Calculated properties

rev-vdW-DF2 predicts that the reaction of adsorbed Si2H6 with adsorbed Cl to give adsorbed SiH3SiH2 and adsorbed HCl on Mo(110) pre-covered with 5.3 Cl atoms per nm² (1.12 nm² cell) (remark: not checked against measurements; an adsorbate has partly split; it may split as it lands; the layer rearranges into a higher form than its reference, and a lower one may exist; an adsorbed state may be short-lived) has an energy change of the surface reaction, each species adsorbed on its own of 1.95 eV.